First-principles data

Compound & Symmetry & System & Theory & Remark & Result \\
\hline
NaCuZr2F11 & P-1 & - & DFT (r2SCAN) & - & a 5.435 Å; lattice parameter b 5.785 Å; lattice parameter c 7.649 Å \\
Y$_2$Pt$_4$InGe$_3$ & C222 & - & DFT (PBEsol) & - & a 5.748 Å; lattice parameter b 5.800 Å; lattice parameter c 11.17 Å \\
ZrAuCu$_4$ & F$\bar{4}$3m & - & DFT (r2SCAN) & - & a 6.923 Å; density 10.86 g/cm³; mean nearest-neighbour (NN) spacing 2.584 Å; average distance from Cu to its 6 nearest neighbors 2.448 Å \\
Pd5ZnSe & P4/mmm & Co substituting for Pd (12-fold site), 1 in 20 & DFT (PBEsol) & - & a 3.925 Å; lattice parameter c 6.889 Å; average distance from the dopant site to its 12 nearest neighbors 2.702 Å; volume change per atom -0.501 % \\
TiAl2 & Cmmm & Sn substituting for Al (site 1 of 3), 1 in 24 & DFT (r2SCAN) & - & a 3.935 Å; lattice parameter b 12.15 Å; lattice parameter c 3.993 Å; average distance from the dopant site to its 12 nearest neighbors 2.865 Å; volume change per atom 1.355 % \\
Hf$_4$Nb$_2$TiC$_7$ & Imm2 & - & DFT (r2SCAN) & - & a 3.218 Å; lattice parameter b 4.556 Å; lattice parameter c 22.54 Å \\
rock-salt yttrium(III) nitride & Fm$\bar{3}$m & Cl$_{\mathrm{N}}$ defect, on 1 of 16 sublattice sites & DFT (r2SCAN) & - & a 4.931 Å; average distance from the dopant site to its 6 nearest neighbors 2.647 Å; volume change per atom 2.150 % \\
K2AgAs & Cmcm & - & DFT (r2SCAN) & - & a 9.994 Å; lattice parameter b 7.912 Å; lattice parameter c 6.015 Å \\
Fe$_8$Co$_2$Si & C2/m & - & DFT (PBEsol) & - & a 14.21 Å; lattice parameter b 2.812 Å; lattice parameter c 6.191 Å; density 8.250 g/cm³; mean nearest-neighbour (NN) spacing 2.406 Å; angle β between the conventional lattice vectors a and c 105.3 degrees \\
Sr2Mn2OSe2F2 & I4/mmm & S substituting for Se, 1 in 8 & DFT (r2SCAN) & - & a 4.123 Å; lattice parameter c 18.88 Å; average distance from the dopant site to its 4 nearest neighbors 2.706 Å; volume change per atom -0.783 % \\
Sr$_2$AgGa$_3$Ge$_4$ & C222 & Sb$_{\mathrm{Ge}}$ defect (site 1 of 3), on 1 of 12 sublattice sites & DFT (r2SCAN) & doubtful: the k-mesh, or the interpolation on it, may be too coarse & a 6.537 Å; lattice parameter b 6.690 Å \\
Al$_8$C$_3$N$_4$ & R$\bar{3}$m & Se$_{\mathrm{C}}$ defect (4-fold site), on 1 of 12 sublattice sites & DFT (r2SCAN) & - & a 3.244 Å; lattice parameter c 55.39 Å; average distance from the dopant site to its 4 nearest neighbors 2.265 Å; volume change per atom 1.985 % \\
YZr$_2$Zn$_9$ & C2/m & Ta$_{\mathrm{Zr}}$ defect, on 1 of 6 sublattice sites & DFT (r2SCAN) & - & a 9.055 Å; lattice parameter b 5.225 Å; lattice parameter c 8.815 Å; average distance from the dopant site to its 16 nearest neighbors 3.050 Å; volume change per atom -1.153 % \\
NbIr & P4/mmm & Mo substituting for Ir, 1 in 16 & DFT (r2SCAN) & - & a 2.878 Å; lattice parameter c 3.856 Å; average distance from the dopant site to its 12 nearest neighbors 2.886 Å; volume change per atom 0.788 % \\
Hg$_4$Zn$_2$Se$_3$Te$_3$ & Pm & Au$_{\mathrm{Hg}}$ defect (site 4 of 4), on 1 of 8 sublattice sites & DFT (r2SCAN) & - & a 7.547 Å; lattice parameter b 4.339 Å; lattice parameter c 10.82 Å; average distance from the dopant site to its 4 nearest neighbors 2.683 Å; volume change per atom -1.554 % \\
Sr$_2$HfTiO$_6$ & C2/m & Sc$_{\mathrm{Ti}}$ defect, on 1 of 4 sublattice sites & DFT (r2SCAN) & - & a 9.839 Å; lattice parameter b 5.683 Å; lattice parameter c 5.716 Å; average distance from the dopant site to its 6 nearest neighbors 2.065 Å; volume change per atom 1.780 % \\
RbLi2Br3 & Immm & - & hybrid DFT (HSE06) & - & a 4.429 Å; lattice parameter b 5.636 Å; lattice parameter c 13.43 Å; density 3.359 g/cm³; mean nearest-neighbour (NN) spacing 2.741 Å; average distance from Br to its 2 nearest neighbors 2.583 Å \\
Ti$_3$Fe$_4$P$_4$ & Immm & Mn$_{\mathrm{Ti}}$ defect (6-fold site), on 1 of 9 sublattice sites & DFT (r2SCAN) & doubtful: the cells may be in different spin or electronic states, so their differences needn't come from the stated change & a 3.570 Å; lattice parameter b 6.364 Å; lattice parameter c 11.85 Å; average distance from the dopant site to its 6 nearest neighbors 2.619 Å; volume change per atom 2.283 % \\
RaHN & I4mm & O substituting for N, 1 in 8 & DFT (r2SCAN) & - & a 4.188 Å; lattice parameter c 6.700 Å; mean nearest-neighbor distance d$_{NN}$ of the dopant site 0.983 Å; volume change per atom 1.964 % \\
TiIr$_7$ & Fm$\bar{3}$m & Au$_{\mathrm{Ir}}$ defect (next to 10 Ir and 2 Ti), on 1 of 28 sublattice sites & DFT (r2SCAN) & - & a 7.710 Å; average distance from the dopant site to its 12 nearest neighbors 2.767 Å; volume change per atom 0.634 % \\
Ta$_7$Mo & Cmmm & Hf$_{\mathrm{Ta}}$ defect (next to 8 Ta), doped with 14.3% hafnium & DFT (r2SCAN) & - & a 6.755 Å; lattice parameter b 13.04 Å; lattice parameter c 3.301 Å; average distance from the dopant site to its 8 nearest neighbors 2.944 Å; volume change per atom 2.754 % \\
ZnTe (zinc telluride) & F$\bar{4}$3m & Pt$_{\mathrm{Zn}}$ defect, on 1 of 16 sublattice sites & DFT (r2SCAN) & - & a 6.100 Å; average distance from the dopant site to its 4 nearest neighbors 2.607 Å; volume change per atom -0.682 % \\
CuZn2GaSe4 & R3m & - & DFT (r2SCAN) & - & a 4.014 Å; lattice parameter c 39.02 Å \\
MnN4H8Cl2 & C2/m & - & hybrid DFT (HSE06) & - & a 9.117 Å; lattice parameter b 8.284 Å; lattice parameter c 4.307 Å \\